DFT results

CaPd2As2 [I4/mmm]
functional: r²SCAN
ρ: 7.06 g cm⁻³
decomposition energy (negative if stable): 15 meV/atom
energy of cohesion: 4.00 eV per atom
D(E_F): 0.35 per eV per atom

Rb6Hg3Ge4O12 [P1]
functional: r2SCAN with independent particles and HSE06's gap
electronic contribution to the relative permittivity at the independent-particle level: 3.47
Abbe number (ν_d): 15.4
polarization-dependent absorption edge shift: 0.42 eV
α(589 nm): 0.00 per μm

MgBCH [Pmn21], carriers: holes, per-atom: 0.05
functional: GGA-PBEsol
superconducting T_c at 0.05 holes/atom: 23.6 K
anisotropic T_c at a doping of 0.05 holes per atom: 33.6 K
e-ph coupling parameter with 0.05 electrons removed per atom: 0.70
logarithmic average phonon frequency ω_log at 0.05 holes per atom: 62.7 meV

HfRhGe [P-62m]
functional: GGA-PBEsol
calculated VBM–CBM gap: 0.00 eV

ZrIBr [P-3m1], temperature: 300
functional: r2SCAN+rVV10
κ_lat along the highest-conductivity axis (T = 300 K, r2SCAN+rVV10): 15.4 W/m·K
smallest principal value of the lattice thermal conductivity tensor at 300 K from the Boltzmann transport equation with r²SCAN: 0.76 W/m·K
maximum-to-minimum directional phonon thermal conductivity ratio at 300 K from vdW-corrected r²SCAN: 20.2
average lattice thermal conductivity κ_L at 300 K without isotope scattering (Boltzmann transport equation, r2SCAN): 10.67 W/m·K
mean fractional phonon linewidth ⟨Γ/ω⟩ at T = 300 K from vdW-corrected r²SCAN: 0.6 %
relative coherence contribution to the lattice thermal conductivity at 300 K (BTE, r2SCAN): 1 %

YLa5F18 [C2]
functional: GGA-PBEsol
ΔE_f: -4.15 eV per atom

CuKO3 [Pm-3m]
functional: r²SCAN
atomic volume: 11.6 A^3/atom

Sc3BCF [P-3m1]
functional: r²SCAN
ρ: 3.43 g cm⁻³
energy of cohesion: 5.93 eV per atom
D(E_F): 0.336 per eV per atom